With r2SCAN with HSE06 band edges, we obtain for ErPt₃/GaSb (100) (remark: this method failed its lab check; 4f levels left out) a barrier height ΦBn of 0.46 eV and a barrier height ΦBp of 0.08 eV. With r2SCAN+rVV10 with HSE06 band edges, we obtain for Pm-3m Ni3Ge(110) on P-3m1 CaZn2P2(0001) (remark: this method failed a lab check: a barrier's change between two metals on one substrate) a barrier height ΦBn of 0.95 eV and a barrier height ΦBp of 0.55 eV.